At the DD-RSH-CAM level, Sc incorporated on the Si sublattice (Sc_Si) in 3C-SiC (remark: less sure for a partly filled d or f shell; this method missed its lab check) shows a (0/1−) level relative to the valence band maximum of 0.73 eV and a (0/1−) level's depth below the conduction band minimum of 1.72 eV. When SiC (6H, P63mc) is measured, the defect level above the valence band is 0.55 eV (for Sc, acceptor, thermal ionisation energy, one of two values, Hall or admittance spectroscopy). When SiC (phase not stated) is measured, the defect level above the valence band is 0.5 eV (for Sc, acceptor, thermal activation energy at low concentration). At the r²SCAN+rVV10 level, ZrO2 in the tetragonal P42/nmc structure with Sc replacing 6.25% of the cations, charge-balanced by vacancies on 1.56% of the O sites (epitaxial constraint: polar phase (001), biaxial strain +1%, orientation of lowest energy for this phase, 1 SQS, Zr30Sc2O63) shows a unit-cell volume per cation site of 34.29 Å^3 and an average in-plane stress (positive = tensile, negative = compressive) of 5.4 GPa. According to RPBE//r²SCAN+rVV10, the etch step *AlCl + *OH + HCl(g) → *AlCl-Cl + H2O(g) (HCl turning OH into H2O) on chlorinated α-Al2O3(0001), with 5.1 terminal Cl and 5.1 bridging OH per nm² (1.37 nm^2 surface supercell) (remark: not checked against measurements) has an Ea from the adsorbed state of 1.39 eV and an apparent activation barrier relative to the separated reactants of 1.77 eV. At the r²SCAN+rVV10 level, La/Ga co-doped SrTiO3 perovskite (1 La replacing Sr and 1 Ga replacing Ti per 8 f.u.) (quasi-random site occupation (one cell), zero-stress geometry) (remark: not checked against measurements) shows a total energy minus the combined energy of 0.875 SrTiO3 and 0.125 LaGaO3, each in the perovskite structure of 3.3 meV per formula unit. At the r²SCAN-D4//ωB97X-D3(BJ) level, the gas-phase dissociative electron attachment e⁻ + Ti(NMe2)2(OH)2 → Ti(NMe2)2(OH) + OH⁻ (remark: not checked against measurements) shows a thermochemical threshold at 0 K of 3.28 eV. According to r²SCAN+rVV10, SiH3(NEt2) adsorbed on bare monoclinic HfO2(-111) (coverage 0.76 per nm², intact) has a shortest bond length between an N atom of the adsorbate and an Hf atom of the surface of 2.52 Å, a shortest bond length between an H atom of the adsorbate and an Hf atom of the surface of 2.05 Å, a shortest bond length between an Si atom of the adsorbate and an O atom of the surface of 1.67 Å, a largest Si-H bond length change, adsorbed minus free molecule of 0.254 Å, a largest Si-N bond length change, adsorbed minus free molecule of 0.155 Å and a largest C-N bond length change, adsorbed minus free molecule of 0.037 Å. At the RPBE//PBE0-D3(BJ) level, the gas-phase reaction BH2N(C(CH3)(NCH3))(CH3) → CH3NC(CH3)NCH2 + BH3 (remark: not checked against measurements) shows a reaction enthalpy ΔrH at T = 298 K of 242.4 kJ mol⁻¹. At the r²SCAN with spin–orbit coupling + Boltzmann transport with a constant mean free path level, hexagonal LiZnGe in P-6m2 (r2SCAN-relaxed structure) (remark: not checked against measurements) shows an orbital MR (B ⊥ I, Bλ = 100 T nm, three-axis average) of 1.2 %, an orbital MR (B ⊥ I, Bλ = 1000 T nm, three-axis average) of 39 %, a longitudinal orbital MR ratio [ρ(B) − ρ(0)]/ρ(0) at Bℓ = 100 T nm, three-axis mean of 0.27 % and a longitudinal orbital MR ratio [ρ(B) − ρ(0)]/ρ(0) at Bℓ = 1000 T nm, three-axis mean of 7.3 %. According to transition-state theory with Eckart tunneling on ωB97M-V//ωB97X-D3(BJ), the gas-phase abstraction TiBr4 + CH3 → TiBr3 + CH3Br (remark: not checked against measurements) has a log10(k∞/cm³ molecule⁻¹ s⁻¹) at 100 °C of -16.2, a log10(k∞/cm³ molecule⁻¹ s⁻¹) at 200 °C of -15.3, a log10(k∞/cm³ molecule⁻¹ s⁻¹) at 300 °C of -14.7 and a log10(k∞/cm³ molecule⁻¹ s⁻¹) at 400 °C of -14.2. At the HSE06 ΔSCF on r²SCAN+rVV10 geometries level, a surface Mg atom (bonded to 5 O, and to Cl of the adsorbate; 0.1 Å above the adsorbate-free surface's top heavy atom; one of 4 alike) beside intact adsorbed TiCl4 on bare, unpassivated (100) MgO (coverage = 0.71/nm2) (remark: its lab check passed, but had no case like this; its calibration, in a metal, may not carry over; a bond of the surface opens) shows an EB(Mg 2p3/2) (adsorbate-free surface E_vac = 0, calibrated to one experimental line) of 54.08 eV. At the HSE06-D3//r²SCAN+rVV10 level, hexafluoroacetylacetone (enol) adsorbed on bare β-Ga2O3(010) (coverage 0.73 per nm², reacted: split into C5HO2F6 (on Ga and O) and H (on O), 1 O-H bond opened) (remark: not checked against measurements; the surface is metastable, as it has a lower form; other products may be lower) shows an adsorption energy of the reacted state relative to the gas-phase molecule (negative if exothermic) of -3.16 eV. According to PBE0-D3(BJ), the gas-phase reaction W(NH2)6 → W(NH2)5 + NH2 has a length of the W-N bond to the dissociating ligand before dissociation of 1.988 Å, a total bond order to the leaving ligand (Wiberg-Mayer analysis) of 0.93, a k_rel (relaxed force constant) of the bond undergoing dissociation of 311 N/m, a Bader charge of the leaving ligand in the reactant of -0.48 e and an unrelaxed electronic dissociation energy of 393 kJ mol⁻¹. At the r²SCAN with HSE06 band edges + a polaron self-interaction correction level, La on Si's site in HfSiO4 in I41/amd (remark: less sure for a partly filled d or f shell; a charge may not be stable; the host's gap may be too narrow; this method missed its lab check) shows a (0/1−) level relative to the valence band maximum of 2.55 eV and a (0/1−) level's depth below the conduction band minimum of 4.70 eV. According to r²SCAN+rVV10, polar orthorhombic (Pca21) ZrO2 with Ge on 9.38% of the cation sites (stress-free, one Zr29Ge3O64 SQS, homogeneous ferroelectric reversal, oxygen shifting across the cation planes via the Pbcm phase) (remark: the polar phase is strongly distorted) has a mean displacement of the anion sublattice relative to the cation sublattice of 0.876 Å and a path-averaged effective charge of an anion of -2.02 e. At the DFT-r2SCAN level, Ru incorporated on the Zr sublattice (Ru_Zr) in monoclinic ZrO2 (overall spin moment 1 μB when the defect charge is -3, 0 μB when it is -4, metastable arrangement when it is -3) (remark: one charge is never the lowest (negative U); a lower electronic state was found; such values missed their lab check) shows a Franck–Condon shift dFC in charge state -3, from the geometry of charge state -4 of 1.45 eV and a Franck–Condon shift dFC in charge state -4, from the geometry of charge state -3 of 1.34 eV. At the one-shot HSE06 on r²SCAN+rVV10 orbitals and geometries level, a free-standing (10-10) film of 6 cation layers cut from wurtzite (P63mc) AlN (2×1 cell, with 1 NH3 taken up on each face per 31 Å² cell) (remark: not checked against measurements; sensitive to the arrangement of H; the k-mesh can miss a band edge) shows a depth of the bulk conduction band minimum below the mean vacuum level of the two faces of -0.53 eV. At the TASK on r²SCAN geometries level, aluminum-doped P6₃mc ZnO with 1.39% substitution on the zinc sublattice (5.9×10²⁰ dopant atoms/cm³) (neutral dopants on a regular lattice, r2SCAN cell of the dopant-free crystal, SOC off) (remark: not checked against measurements) shows a Fermi level relative to the conduction band minimum of the undoped host at the same electron concentration with a jellium background of 0.793 eV. According to CCSD(T)//ωB97X-D3(BJ), the gas-phase dissociative ionization e⁻ + SiCl3Br → SiCl2Br + Cl⁺ + 2 e⁻ (remark: not checked against measurements) has a thermochemical threshold at 0 K of 17.52 eV. At the PBEsol on rescaled r²SCAN geometries level, the C-C pair (interstitial C) in cubic Mo in Im-3m (108-atom host supercell, solutes separated by 2.86 Å, 2 host atoms adjacent to both, 6 molybdenum atoms around each carbon) (remark: not checked against measurements; the interaction reaches far, so further shells and periodic images may matter) shows a binding energy (positive for attraction) of 0.374 eV. At the DFT-PBEsol level, Be/Ti co-substituted wurtzite AlN with cation-site fractions of 16.7% Be and 16.7% Ti (fully relaxed Al32Be8Ti8N48 supercell, one special quasi-random structure) (remark: not checked against measurements) shows a unit-cell edge length a of 3.117 Å and a unit-cell parameter c of 4.866 Å. According to harmonic transition-state theory on r²SCAN+rVV10//rev-vdW-DF2, the reaction MoO2(NH3)* → MoO(NH2)(OH)* on Mo/N-terminated β-Mo2N(001) (remark: the same calculation in rev-vdW-DF2 missed its lab check on barriers) has a log10 of the rate constant of the forward reaction in s⁻¹ at 200 °C of 0.8, a log10 of the rate constant of the forward reaction in s⁻¹ at 300 °C of 2.7, a log10 of the rate constant of the forward reaction in s⁻¹ at 400 °C of 4.1 and a lg(k_rev/s⁻¹) at 300 °C of 5.9. At the optB86b-vdW level, an α-In2Se3 homobilayer in the AcBbA BcCaB configuration with both tetrahedrally coordinated sides at the interface (+4% in-plane biaxial strain, sites labeled bottom to top, uppercase for anions and lowercase for cations) (remark: not checked against measurements) shows a Δφ (electrostatic potential in vacuum, above minus below) of 19.4 mV, an interlayer shear mode frequency in the rigid-layer approximation of 13.7 cm^-1, an interlayer breathing mode of rigid layers of 21.7 cm^-1 and a site-averaged interlayer electrostatic potential difference φ_upper − φ_lower of 18.1 mV. According to RPBE on rescaled r²SCAN geometries, a free-standing 1.03 nm diameter [110] nanowire of cubic Ag in Fm-3m (14 atoms per period) (remark: not checked against measurements) has an excess energy with respect to bulk at 0 K of 0.282 eV per atom and an excess energy per unit nominal surface area at 0 K of 0.64 J m-2. At the transition-state theory on PBE0-D3(BJ) level, the gas-phase reaction Zr(tBu)(OMe)3 → ZrH(OMe)3 + Me2C=CH2 (remark: not checked against measurements) shows a log10 of the high-pressure-limit rate constant in s⁻¹ at 200 °C of -2.2, a log10 of the high-pressure-limit rate constant in s⁻¹ at 300 °C of 0.5 and a log10 of the high-pressure-limit rate constant in s⁻¹ at 400 °C of 2.5. At the r²SCAN molecular dynamics level, a recoiling Si atom in cubic Si in Fd-3m (E_PKA = 11.9 eV, one run, T = 0 K, 144 atoms, CN = 4 (Si), initial velocity along [-0.33 -0.95 -1], 49° off the PKA→bonded neighbor vector, impact parameter b = 0.9 Å to Si 3.7 Å ahead) shows a time to peak potential energy of 100.2 fs, a distance between the recoiling atom and its original site at the time of maximum PE of 3.86 Å and a shortest Si-Si interatomic distance in the supercell during the trajectory of 1.96 Å. According to B2GP-PLYP-D3(BJ)//ωB97X-D3(BJ), the gas-phase dissociative ionization e⁻ + NbCl4 → NbCl3 + Cl⁺ + 2 e⁻ (remark: not checked against measurements) has a thermochemical threshold at 0 K of 17.07 eV. According to PBE0-D3(BJ) on r²SCAN+rVV10 geometries, the reaction Si-O + NH3 → Si-NH2 + H-O of one molecule with one Si-O bond in amorphous Si4O5N2 (at one 1.62 Å bond picked as typical, with the attacked Si bonded to 3 O and 1 N, and the leaving O to 2 Si at an angle of 124° to the bond) (remark: a learned potential made the glass) has a calculated gamma-point energy gap of the simulation cell before exposure to the molecule of 6.73 eV and a calculated Eg (supercell, Γ, pre-reaction complex) of 6.18 eV. According to DFT-r2SCAN, tin-doped 4H-SiC (P6_3mc) containing 1.3×10²¹ cm⁻³ of substitutional Sn_Si (2.78% of that sublattice) (r2SCAN cell dimensions of the dopant-free crystal, periodic neutral dopants, h site 4-fold coordinated by C, local point group 3m, spin-orbit effects excluded) (remark: not checked against measurements; another form is close in energy, and other methods may prefer it) has a VBM shift upon doping, with host-core alignment of 0.030 eV, an unfolded weight at the valence band edge Ev of 92 %, a Sn contribution to the valence band maximum of 3.5 %, a CBM energy of the doped crystal relative to the pristine CBM, after alignment at the host cores of 0.017 eV, a band-unfolding weight of the CBM state of 98 % and a tin character of the conduction band edge of 2.1 %. According to B2GP-PLYP-D3(BJ)//ωB97X-D3(BJ), the gas-phase dissociative ionization e⁻ + BBr3(thf) → BBr2(thf) + Br⁺ + 2 e⁻ (thf: tetrahydrofuran) (remark: not checked against measurements) has a thermochemical threshold at 0 K of 15.79 eV. At the ωB97M-V/C-PCM//B3LYP-D4 level, Si–O bond cleavage in Si(OSiH3)2(OH)-OSiH3 (a cluster model of SiO2) by HCl in aqueous solution (3 extra explicit H2O, [preassociated etchant] = 1 M, direct route, no adduct) (remark: this method missed its lab check; the change with temperature is unreliable) shows a log10 of the pseudo-first-order Eyring rate constant per bond in s⁻¹ at 80 °C and 1 mol/L preassociated etchant of -1.4. At the DFT-r2SCAN level, As at an interstitial site (As_i) in c-BP shows a Q_Bader(As), q = +1 of -0.07 e, a Q_Bader(As), q = 0 of -0.31 e and a Q_Bader(As), q = -1 of -0.25 e. According to harmonic transition-state theory on RPBE//rev-vdW-DF2, the reaction CH3O* → CH3* + O* on Ru(0001) has a log10 of the rate constant of the forward reaction in s⁻¹ at 200 °C of -0.3, a log10 of the rate constant of the forward reaction in s⁻¹ at 300 °C of 2.1, a log10 of the rate constant of the forward reaction in s⁻¹ at 400 °C of 3.7 and a log10 of the reverse reaction rate per site in s⁻¹ at unit coverages and 300 °C of -5.3.